formula  symmetry  theory  daylight transmittance of a 10 nm film [%]  width of the photon-energy range with hyperbolic dispersion [eV]  average imaginary part of the interband relative permittivity (800–2500 nm)
hexagonal CaAgTl  P-6m2  r2SCAN  33  0.06  17